When trigonal TiCoNiSi6 (titanium cobalt nickel silicide) [P3m1] (ε_[1-100] = +2%, uniaxial) is calculated with SevenNet-0 (machine-learned potential), the strain energy per atom is 1.499 meV atom⁻¹ and the uniaxial tensile stress (negative in compression) is 1.669 GPa.
We ran PBE+D3(BJ) on tetragonal CdHgBr4 (cadmium mercury bromide) [P-4m2] (biaxial ε_∥ = -0.75%, (001) plane) and found that its strain energy per atom is 0.256 meV atom⁻¹ and its average in-plane normal stress (+ tensile, − compressive) is -0.138 GPa.
We ran SevenNet-l3i5 (machine-learned potential) on a sheet of SnO (-0.5% uniaxial strain along a shortest lattice vector) and found that its strain energy per atom is 0.016 meV atom⁻¹ and its uniaxial stress as force per unit width (positive for tension) is -0.029 N/m.
When Ga7AlP2As6 [R3] (-1.2% biaxial strain in the (0001) plane) is calculated with GFN1-xTB (tight binding), the strain energy per atom is 2.460 meV atom⁻¹ and the average in-plane normal stress (+ tensile, − compressive) is -1.563 GPa.
When tetragonal Sc2GaN3 (scandium gallium nitride) [I4/mmm] (ε_[001] = -3.6%, uniaxial) is calculated with PET-OMat-S (machine-learned potential), the strain energy per atom is 12.65 meV atom⁻¹ and the uniaxial tensile stress (negative in compression) is -10.70 GPa.
When tetragonal LaIrP (lanthanum iridium phosphide) [I4_1md] (biaxial ε_∥ = -0.75%, (110) plane) is calculated with PET-OMAD-S (machine-learned potential), the strain energy per atom is 0.986 meV atom⁻¹ and the average in-plane normal stress (+ tensile, − compressive) is -1.066 GPa.
When wurtzite InAs [P63mc] (+1% biaxial strain in the (11-20) plane) is calculated with LDA, the strain energy per atom is 1.840 meV atom⁻¹ and the average in-plane normal stress (+ tensile, − compressive) is 1.077 GPa.
We ran PET-OMat-S (machine-learned potential) on InNaO [P4/mmm] (+0.5% biaxial strain in the (001) plane) and found that its strain energy per atom is 0.250 meV atom⁻¹ and its average in-plane normal stress (+ tensile, − compressive) is 0.437 GPa.
When tetragonal CoNi3Al4 intermetallic [P4/mmm] (biaxial ε_∥ = -1.5%, (001) plane) is calculated with PET-OMat-S (machine-learned potential), the strain energy per atom is 2.202 meV atom⁻¹ and the average in-plane normal stress (+ tensile, − compressive) is -1.876 GPa.
When trigonal Li2TaO2 (lithium tantalum oxide) [P-3m1] (applied [010]–[100] shear of +3%) is calculated with PET-OMAD-S (machine-learned potential), the strain energy per atom is 0.888 meV atom⁻¹ and the shear component of the stress tensor is 1.077 GPa.
We ran LDA on tetragonal CsSnI2Br [P4/mmm] (biaxial ε_∥ = +1.6%, (001) plane) (remark: doubtful) and found that its strain energy per atom is 3.470 meV atom⁻¹.
We ran PET-OMat-S (machine-learned potential) on FeCoPtNi [Pmmm] (+1.6% uniaxial strain along [001]) and found that its strain energy per atom is 1.969 meV atom⁻¹ and its uniaxial tensile stress (negative in compression) is 3.199 GPa.
When a two-dimensional (2D) nanosheet of WSSe (ε_biax = -1.5% in plane) is calculated with CHGNet 0.3.0 (machine-learned potential), the strain energy per atom is 5.727 meV atom⁻¹ and the average in-plane stress (tensile positive) is -1.926 N/m.
When hexagonal Ge3Si3N8 [P-6] (ε_[0001] = -1%, uniaxial) is calculated with PET-OMat-S (machine-learned potential), the strain energy per atom is 1.516 meV atom⁻¹ and the uniaxial tensile stress (negative in compression) is -4.203 GPa.
We ran PBE+D3(BJ) on hexagonal WMoSe4 (tungsten molybdenum selenide) [P-6m2] (+3% (0001) biaxial strain, out-of-plane dimension fixed) and found that its strain energy per atom is 23.47 meV atom⁻¹ and its average in-plane normal stress (+ tensile, − compressive) is 6.184 GPa.
We ran Stillinger-Weber (force field) on zinc-blende HgSe [F-43m] (+0.75% biaxial strain in the (001) plane) and found that its strain energy per atom is 0.607 meV atom⁻¹ and its average in-plane normal stress (+ tensile, − compressive) is 0.458 GPa.
We ran PBEsol on spinel MgRh2O4 (ε_[001] = -3%, uniaxial) and found that its strain energy per atom is 3.095 meV atom⁻¹ and its uniaxial tensile stress (negative in compression) is -2.675 GPa.
When trigonal Pb3Se2Te [P-3m1] (biaxial ε_∥ = -1.5%, (0001) plane) is calculated with PBEsol, the strain energy per atom is 3.072 meV atom⁻¹ and the average in-plane normal stress (+ tensile, − compressive) is -1.081 GPa.
We ran LDA on tetragonal SnSi2 (tin silicide) [I-4m2] (biaxial ε_∥ = -1.5%, (001) plane) and found that its strain energy per atom is 4.569 meV atom⁻¹ and its average in-plane normal stress (+ tensile, − compressive) is -2.105 GPa.
When a two-dimensional (2D) nanosheet of GeAsSe (ΔL/L_0 = +2% along the in-plane direction orthogonal to a shortest lattice vector, other dimensions clamped) is calculated with SevenNet-l3i5 (machine-learned potential), the strain energy per atom is 1.374 meV atom⁻¹ and the uniaxial stress as force per unit width (positive for tension) is 0.494 N/m.
When orthorhombic In4N3As [Amm2] (biaxial ε_∥ = -2%, (010) plane) is calculated with PET-OMAD-S (machine-learned potential), the strain energy per atom is 6.925 meV atom⁻¹ and the average in-plane normal stress (+ tensile, − compressive) is -2.933 GPa.
When monoclinic HfZr2N3 (hafnium zirconium nitride) [P2/m] (+1.5% (001) biaxial strain, out-of-plane dimension fixed) is calculated with SevenNet-0 (machine-learned potential), the strain energy per atom is 9.583 meV atom⁻¹ and the average in-plane normal stress (+ tensile, − compressive) is 8.205 GPa.
When monoclinic Ge5SiN8 [Pm] (ε_[010] = -1%, uniaxial) is calculated with MACE-MPA-0 (machine-learned potential), the strain energy per atom is 1.235 meV atom⁻¹ and the uniaxial tensile stress (negative in compression) is -3.230 GPa.
When GeSi2 [Cm] (+1.5% biaxial strain in the (001) plane) is calculated with Tersoff (force field), the strain energy per atom is 4.473 meV atom⁻¹ and the average in-plane normal stress (+ tensile, − compressive) is 2.260 GPa.